TaS2 in Pa-3 by HSE12s (remark: doubtful: it includes the strain energy of another functional's geometry) → relative total energy (P-6m2 phase taken as zero) 505.4 meV/atom